* PH₃ on GaN(0001) covered by F at three-quarters of a monolayer, counted per top Ga atom, molecular adsorption, coverage 0.95 nm⁻²: r2SCAN+rVV10 (remark: the slab has an unscreened polarization field; a bond of the surface opens) shortest bond from adsorbate P to surface Ga 2.38 Å, largest change in P-H bond length on adsorption -0.022 Å